DFT results

- 4H-SiC (No. 186), arsenic at the silicon position neighboring titanium at the silicon position, 4H polytype, charge 0, spin 1/2, on the hexagonal site of Si and the quasi-cubic site of Si, about Cs symmetry, nucleus: Si with 4 C at 1.84 to 1.91 Å, 3.0 Å from the atom with the most spin: DFT-HSE06 (remark: the isotropic part lacks core polarization) isotropic hyperfine interaction with the ²⁹Si nucleus -47.3 MHz, axial component b of the ²⁹Si hyperfine tensor (A∥ = a + 2b) -1.51 MHz